Simulation summary

Task: estimate the RPBE-D3//r²SCAN+rVV10 result for AlEt3 adsorbed on fluorinated rutile TiO2(110), with 5.2 terminal F and 5.2 bridging F per nm² (non-dissociative adsorption, θ = 0.87 nm⁻²) (remark: not checked against measurements; the gap nearly closes, so it's sensitive to the cell and method; depends on the slab's thickness; counts from the monomer, though the vapour can be largely dimers; the surface is metastable, as it has a lower form; at best metastable, as a reacted form is lower in r2SCAN+rVV10).
Answer: adsorbate binding energy Eb (more negative = stronger binding) -0.78 eV

Q: What does DFT-HSE06 give for P_Si-Mg_Si in 4H-silicon carbide (space group P6_3mc) (4H polytype, charge 0, spin 1/2, on the quasi-cubic site of Si and the quasi-cubic site of Si, about C1 symmetry, nucleus: Mg with 4 C at 2.06 to 2.19 Å, part of the defect, 2.19 Å from the atom with the most spin) (remark: the isotropic part lacks core polarization)?
A: The ²⁵Mg A-tensor eigenvalue closest to zero is -0.90 MHz, the ²⁵Mg A-tensor eigenvalue ranked second by absolute value is 8.76 MHz and the ²⁵Mg principal hyperfine coupling constant of largest magnitude is 8.78 MHz.

Task: estimate the HSE06 on r²SCAN geometries result for an O atom (bonded to 1 In, 1 Ga and 1 Zn at 1.84 to 2.05 Å) in amorphous InGaZnO_x (In/Ga/Zn molar ratio 3/2/1) (undefected host, quenched structure no. 5) (remark: such values missed their lab check; a learned potential made the glass).
Answer: oxygen-17 quadrupolar coupling C_Q 5.64 MHz

Task: estimate the HSE06 on r²SCAN geometries result for an O atom (bonded to 1 In and 2 Ga; 3.81 Å from the defect) at an O vacancy (charge +2; the missing O was bonded to 1 In and 2 Ga; nearest metals In at 2.2 Å, Ga at 2.4 Å, Ga at 2.8 Å, In at 2.9 Å and In at 3.4 Å) in indium gallium oxide (amorphous, 1 In per 1 Ga) (remark: such values missed their lab check; a learned potential made the glass; includes a lasting rearrangement of the glass).
Answer: oxygen-17 quadrupolar coupling C_Q -5.09 MHz

Task: estimate the DD-RSH-CAM result for interstitial Pt in zinc-blende GaP (space group F-43m) (remark: a lower state may be missing; this method missed its lab check on levels).
Answer: free-to-bound emission linewidth at 300 K (electron capture in charge state +1) 0.28 eV

Q: What does r²SCAN+rVV10 on rescaled PBEsol geometries give for the solute Ga on the (111) surface of Cu (space group Fm-3m) (unreconstructed, with the A step (close-packed, with a square microfacet), on the vicinal (557) surface with terraces 12.4 Å wide, one Ga per 7.6 Å of step) (remark: this method missed its lab check; sensitive to the k-mesh; the binding is too near zero to tell its sign)?
A: The energy gain on moving from the preferred terrace site to the preferred step site (positive if more stable at the step) is 0.04 eV, the change in step energy per unit length on moving Ga from the terrace to the step is -5 meV/Å, the log10 of the step-to-terrace site occupancy ratio (most stable site of each, dilute Boltzmann estimate at 25 °C) is 0.6, the log10 of the step-to-terrace site occupancy ratio (most stable site of each, dilute Boltzmann estimate at 200 °C) is 0.4 and the log10 of the step-to-terrace site occupancy ratio (most stable site of each, dilute Boltzmann estimate at 400 °C) is 0.3.

Q: What does DFT-r2SCAN give for an O atom (bonded to 2 Ga and 1 Zn; 3.07 Å from the defect) at an O vacancy holding one H (charge +1; as H on metal; the missing O was bonded to 2 Ga and 1 Zn; nearest metals Zn at 1.7 Å, Ga at 1.8 Å, Ga at 3.1 Å, Ga at 3.3 Å and Ga at 3.3 Å) in gallium zinc oxide (amorphous, 2 Ga per 1 Zn) (remark: not checked against measurements; a learned potential made the glass; without the cell's charged background, about 0.2 eV higher per unit of positive charge; with the core hole its sign may differ)?
A: The initial-state O 1s binding energy relative to the average for oxygen in the defect-free film is -0.24 eV and the initial-state chemical shift of the O 1s XPS binding energy from the same atom's defect-free value is -0.11 eV.

Q: What does RPBE//rev-vdW-DF2 give for the reaction Rh(hfac)(CO)2* → Rh(CO)2* + hfac* on Rh(111) precovered with 2.5 I per nm² (1.57 nm² cell, hfac: hexafluoroacetylacetonate) (remark: this method puts whole depositions too far uphill; a ligand is bound by another atom than usual)?
A: The reaction energy at infinite separation of the adsorbed species is -0.18 eV.

Q: What does PBEsol ΔSCF on r²SCAN+rVV10 geometries give for a surface Hf atom (bonded to 4 O and 2 F, and to N of the adsorbate; 1.1 Å below the adsorbate-free surface's top heavy atom) beside intact adsorbed NF3 on fluorinated monoclinic HfO2(001), with 7.6 bridging F per nm² (coverage 0.95 per nm²) (remark: its lab check passed, but had no case like this; one of several forms of this termination; the surface is metastable, as it has a lower form; at best metastable, as a reacted form is lower; less sure for a transition metal in a compound)?
A: The Hf 4f7/2 binding energy shift relative to the substrate peak is 0.15 eV.

Task: estimate the ωB97M-V/SMD//B3LYP-D4 with 12 explicit outer waters and a learned potential's vibrations result for the aqueous conversion of [Pt(C2H7NO)2]²⁺ (square planar, singlet, ligand bound by 2 alcohol OH and 2 amine N, protonated at coordinated alcohol O ×2) to [Pt(C2H7NO)2(H2O)]²⁺ (square planar, singlet, ligand bound by 1 alcohol OH and 2 amine N, protonated at alcohol O and coordinated alcohol O) (balanced by liquid water; ligand, in any protonation state: ethanolamine) (remark: not checked against measurements; unsure by about 10 kJ/mol).
Answer: standard Gibbs free energy change at 25 °C 7.0 kJ/mol

Q: What does ωB97M(2) with measured sublimation enthalpies give for the reaction Mo(PhMe)2(g) + chd(g) → Mo(s) + cyclo[CH2CH2CH2CH2CHCH](g) + 7/3 C6H6(g) (chd: 1,3-cyclohexadiene) (remark: the same calculation in ωB97M-V missed its lab check)?
A: The enthalpy of reaction at 298 K is -1.36 eV.

Q: What does DFT-HSE06 give for Zn_In-N_O in bixbyite indium oxide (charge +3, spin 1/2, on the In site with 6 O at a mean 2.19 Å, about C1 symmetry, nucleus: Zn with 1 N at 1.93 Å and 3 O at 1.93 to 1.95 Å, part of the defect, 1.93 Å from the atom with the most spin) (remark: the isotropic part lacks core polarization)?
A: The ⁶⁷Zn A-tensor principal value closest to zero is 10.0 MHz, the ⁶⁷Zn principal hyperfine coupling constant (intermediate in magnitude) is 10.7 MHz and the ⁶⁷Zn A-tensor principal value (largest by magnitude) is 25.1 MHz.

Task: estimate the DFT-HSE06 result for Gd_Li in trigonal lithium niobate.
Answer: full width at half maximum of the emission band at 300 K for hole capture at charge +1 0.45 eV

Q: What does r²SCAN+rVV10 give for a loss peak (mostly the N-H stretch of weakly hydrogen-bonded NH bonded to two Si) in the infrared difference spectrum (after less before, reacting groups only, field normal to the surface, 20 cm-1 line width) of the step N-H* + SiCl4 → N-SiCl3* + HCl on β-Si3N4(0001) (NH2: 6.0 nm⁻², NH: 6.0 nm⁻²) (1.5 nm² surface cell) (remark: not checked against measurements; the product may have lower forms)?
A: The lost infrared intensity, normalised to one cell and quoted for a single line of matching height is 22 km/mol.

Task: estimate the DFT-PBEsol result for the band of the bend of OH bonded to Si (mixed with the Si-O stretch of OH bonded to Si; motion of the slab's own bonds; the 2nd highest in wavenumber of 3 such; one mode per cell) at the reacting site before the step Hf-O-H* + HfCl4 → Hf-O-HfCl3* + HCl (earlier: HfCl4 binds at O-H and loses Cl as HCl, then H2O replaces the grafted group's Cl with OH, releasing HCl (three times)) on α-cristobalite SiO2(101) with 4.9 single silanols per nm² (1.6 nm² cell) (remark: not checked against measurements).
Answer: IR intensity per cell with the field normal to the surface 5.5 km/mol

Task: estimate the rev-vdW-DF2 result for HI on F-precovered Ru(0001) (11.8 F/nm²) (supercell area of 1.02 nm²) (remark: this method missed its lab check on clean surfaces).
Answer: adsorption energy ΔE_ads (exothermic negative) -0.54 eV

Q: What does rev-vdW-DF2 give for HBr* → Br* + H*, MoSi2(110) (tetragonal polymorph), Mo/Si-terminated (remark: the saddle is mainly another motion than the bond's breaking)?
A: The d(Br–H) at the transition state for the bond being cleaved is 1.49 Å, the magnitude of the TS imaginary frequency with the slab atoms held fixed is 389 1/cm, the net adsorbate charge at the transition state from Bader analysis is -0.04 e and the change in forward activation energy on including zero-point energy is -0.04 eV.

Task: estimate the DFT-r2SCAN result for an O atom (bonded to 2 In and 2 Zn; to 1 In and 3 Zn without the defect; 3.75 Å from the defect) at interstitial H (charge -1; as a hydroxyl; nearest metals Zn at 2.5 Å, Zn at 2.5 Å, In at 2.7 Å, In at 2.9 Å and Zn at 3.0 Å) in indium zinc oxide (amorphous, 1 In per 2 Zn) (remark: not checked against measurements; a learned potential made the glass; it may ionize in a larger cell; metals trap two of the electrons, and in HSE06 such forms are almost never as stable as charge +1; includes a lasting rearrangement of the glass; without the cell's charged background, about 0.2 eV higher per unit of positive charge; with the core hole its sign may differ).
Answer: initial-state O 1s binding energy relative to the average for oxygen in the defect-free film -0.07 eV and initial-state chemical shift of the O 1s XPS binding energy from the same atom's defect-free value -0.37 eV

Q: What does DFT-r2SCAN give for an O atom (bonded to 1 In and 3 Zn; 3.12 Å from the defect) at an O vacancy (charge +2; the missing O was bonded to 3 In and 1 Zn; nearest metals In at 2.3 Å, In at 2.3 Å, In at 2.4 Å, Zn at 2.8 Å and Zn at 3.3 Å) in amorphous InGaZnO_x (In/Ga/Zn molar ratio 2/1/3) (remark: not checked against measurements; a learned potential made the glass; without the cell's charged background, about 0.2 eV higher per unit of positive charge; with the core hole its sign may differ)?
A: The initial-state O 1s binding energy relative to the average for oxygen in the defect-free film is -0.04 eV and the initial-state chemical shift of the O 1s XPS binding energy from the same atom's defect-free value is 0.12 eV.

Task: estimate the r²SCAN with HSE06 band edges result for Rh_Mg in MgZn3Se4 (space group P-43m) (chemically ordered alloy) (remark: less sure for a partly filled d or f shell; the host's gap may be too narrow).
Answer: trap level Et − Ev (0/+1) 0.66 eV, trap depth Ec − Et (0/+1) 1.98 eV, trap level Et − Ev (−1/0) 2.16 eV and trap depth Ec − Et (−1/0) 0.48 eV

Task: estimate the PBEsol on r²SCAN geometries result for amorphous Nb2O5 with one added Rh atom (in charge state +3, EF = (E_VBM + E_CBM)/2, averaged over the most favourable site per cell) (remark: not checked against measurements; a learned potential made the glass).
Answer: solution energy relative to bulk Rh -0.10 eV and solution energy with a gas-phase Rh atom as reference -6.77 eV

Task: estimate the optB86b-vdW on r²SCAN geometries result for vacancy-mediated migration of Bi in Ni2Al3 (space group P-3m1) (initial configuration Bi on Ni site plus V(Ni), ground-state pair has Bi shifted to the Al site) (remark: the same calculation in r2SCAN missed its lab check; an upper bound).
Answer: activation energy of diffusion at a fixed vacancy concentration 1.02 eV

Q: What does DD-PBE0 on HSE06 geometries give for V_Ge-Ga_Ge in germanium (experimental lattice parameters, q = 0, S = 1/2, approximately Cs symmetry) (remark: sensitive to the k-mesh)?
A: The integrated spin density summed over all Ga sites is 0.00 electrons and the integrated spin density summed over all Ge sites is 1.00 electrons.

Q: What does r²SCAN+rVV10 give for the reaction Hf(acac)3* + F* → Hf vacancy + HfF(acac)3(g) at a top Hf atom (originally bonded to 6 F; already out on the surface, 6.3 Å from its lattice site) on fluorinated (-111) surface of monoclinic HfO2 with 18.3 F atoms per nm² (reconstructed surface, 1.31 nm² cell) (remark: not checked against measurements; crowded by its periodic images; the surface has many rebuilt forms, and lower ones may exist; the surface is metastable, as it has a lower form)?
A: The desorption energy (E_des) of the etch product is 4.17 eV.